Ca3Pt2In3 [P-62m], (10-10) surface, 6.4 Å film by r2SCAN -> mean nearest-neighbour distance 2.813 Å, distance between the top and bottom atomic planes of the slab 4.965 Å, minimum atomic pair distance r_min 2.764 Å